At the band alignment in G0W0 (on r²SCAN's bands) level, the (100) CaO4Rb2Sn surface (Pnnm) shows an ionisation energy by G0W0 at the most stable face of 2.72 eV and an electron affinity by G0W0 of -1.97 eV.
At the band alignment in G0W0 (on r²SCAN's bands) level, the (001) AsH7Li2N2 surface (P1) (remark: from the mean of two unlike faces) shows an ionisation energy by G0W0 at the most stable face of 4.26 eV and an electron affinity by G0W0 of 0.38 eV.
At the band alignment in G0W0 (on r²SCAN's bands) level, the (110) surface of Zn4Te3Se (P-43m) shows an ionisation energy by G0W0 at the most stable face of 6.35 eV and an electron affinity by G0W0 of 3.97 eV.
At the band alignment in G0W0 (on r²SCAN's bands) level, the (010) Hg5O4S5 surface (P1) (remark: a learned potential puts a cut that couldn't be used 0.10 J/m² lower; the crystal distorts in a learned potential) shows an ionisation energy by G0W0 at the most stable face of 7.18 eV and an electron affinity by G0W0 of 4.42 eV.
At the band alignment in G0W0 (on r²SCAN's bands) level, the (010) surface plane of sodium tetrasilicate (Na2Si4O9) (Ccc2) shows an ionisation energy by G0W0 at the most stable face of 8.13 eV and an electron affinity by G0W0 at the most stable face of -0.43 eV.
At the band alignment in G0W0 (on r²SCAN's bands) level, the (0001) Ba3Na2O4 surface (P-3m1) (remark: the crystal distorts in a learned potential) shows an ionisation energy by G0W0 at the most stable face of 3.55 eV and an electron affinity by G0W0 of -1.14 eV.
At the band alignment in G0W0 (on r²SCAN's bands) level, the (010) AcLaN2 surface (Pc) shows an ionisation energy by G0W0 at the most stable face of 3.00 eV and an electron affinity by G0W0 of 1.70 eV.
At the band alignment in G0W0 (on r²SCAN's bands) level, the (02-21) surface of Sr6PbZr(BO3)6 (R-3) (remark: about 1.7 eV less on a face of like energy) shows an ionisation energy by G0W0 at the most stable face of 6.73 eV and an electron affinity by G0W0 at the most stable face of 0.34 eV.
According to band alignment in G0W0 (on r²SCAN's bands), the (210) BGaH4 surface (F-43m) (remark: the crystal distorts in a learned potential) has an ionisation energy by G0W0 at the most stable face of 7.63 eV and an electron affinity by G0W0 at the most stable face of 2.24 eV.
At the band alignment in G0W0 (on r²SCAN's bands) level, the (10-11) B6Ba7O18Zr surface (R-3) (remark: from the mean of two faces 1.6 eV apart; about 1.2 eV less on a face of like energy) shows an ionisation energy by G0W0 at the most stable face of 6.66 eV and an electron affinity by G0W0 at the most stable face of -0.27 eV.
According to G0W0@r²SCAN, with the vacuum from r²SCAN, the (010) Al3GaO6 surface (Pna2_1) (remark: about 1.1 eV less on a face of like energy; a learned potential puts a cut that couldn't be used 0.34 J/m² lower) has an ionisation energy by G0W0 at the most stable face of 10.10 eV and an electron affinity by G0W0 at the most stable face of 2.89 eV.
At the band alignment in G0W0 (on r²SCAN's bands) level, the (010) surface plane of rubidium polyphosphate (RbPO3) (Cmcm) (remark: a learned potential puts a cut that couldn't be used 0.12 J/m² lower; the crystal distorts in a learned potential) shows an ionisation energy by G0W0 at the most stable face of 8.75 eV and an electron affinity by G0W0 at the most stable face of 0.41 eV.
According to band alignment in G0W0 (on r²SCAN's bands), the (0001) HgO6TeTi surface (P312) has an ionisation energy by G0W0 at the most stable face of 8.16 eV and an electron affinity by G0W0 of 5.11 eV.
At the band alignment in G0W0 (on r²SCAN's bands) level, the (111) AlBa3H2NO3 surface (Cmce) (remark: about 1.0 eV less on a face of like energy) shows an ionisation energy by G0W0 at the most stable face of 5.45 eV and an electron affinity by G0W0 of 0.27 eV.
According to band alignment in G0W0 (on r²SCAN's bands), the (11-20) BNORa surface (R3c) has an ionisation energy by G0W0 at the most stable face of 3.36 eV and an electron affinity by G0W0 of -0.81 eV.
According to band alignment in G0W0 (on r²SCAN's bands), the (10-14) B2O6SiSr surface (R-3) has an ionisation energy by G0W0 at the most stable face of 9.22 eV and an electron affinity by G0W0 at the most stable face of 0.17 eV.
According to band alignment in G0W0 (on r²SCAN's bands), the (0001) BaNa2O2 surface (P-3m1) (remark: about 0.4 eV more on a face of like energy) has an ionisation energy by G0W0 at the most stable face of 4.24 eV and an electron affinity by G0W0 of -0.77 eV.
According to band alignment in G0W0 (on r²SCAN's bands), the (0001) surface of K6MgTa2(PO4)6 (R-3) has an ionisation energy by G0W0 at the most stable face of 7.52 eV and an electron affinity by G0W0 at the most stable face of 0.51 eV.
According to band alignment in G0W0 (on r²SCAN's bands), the (10-14) K2Mg5O8Sn surface (R-3m) (remark: a learned potential puts a cut that couldn't be used 0.32 J/m² lower) has an ionisation energy by G0W0 at the most stable face of 5.36 eV and an electron affinity by G0W0 of -0.06 eV.
According to band alignment in G0W0 (on r²SCAN's bands), the (0001) C7FSi7 surface (P-3m1) has an ionisation energy by G0W0 at the most stable face of 8.87 eV and an electron affinity by G0W0 of 6.15 eV.
According to band alignment in G0W0 (on r²SCAN's bands), the (110) Lu2O5Ti surface (Cmcm) (remark: about 0.3 eV more on a face of like energy) has an ionisation energy by G0W0 at the most stable face of 7.27 eV and an electron affinity by G0W0 of 1.91 eV.
According to band alignment in G0W0 (on r²SCAN's bands), the (001) Ag2F6Te surface (P4_2/mnm) (remark: a learned potential puts a cut that couldn't be used 0.06 J/m² lower; the crystal distorts in a learned potential) has an ionisation energy by G0W0 at the most stable face of 7.67 eV and an electron affinity by G0W0 of 2.66 eV.
At the band alignment in G0W0 (on r²SCAN's bands) level, the (100) Cs6F2O4TeW surface (F-43m) (remark: a learned potential puts a cut that couldn't be used 0.06 J/m² lower; the crystal distorts in a learned potential) shows an ionisation energy by G0W0 at the most stable face of 3.63 eV and an electron affinity by G0W0 of -0.29 eV.
According to band alignment in G0W0 (on r²SCAN's bands), the (001) AlFO3Sr2 surface (P4/nmm) has an ionisation energy by G0W0 at the most stable face of 5.16 eV and an electron affinity by G0W0 at the most stable face of -1.10 eV.